Computed values

crystal & space group & system & theory & result \\
\hline
Be & P63/mmc & +1.6% biaxial strain in the (0001) plane, other dimensions held & DFT (PBEsol) & softest optical mode frequency at q = 0 (negative if unstable) 466.9 1/cm \\
Ge$_5$SiN$_8$ & F-43m & - & DFT (PBE) & bulk modulus B$_0$ 228 GPa \\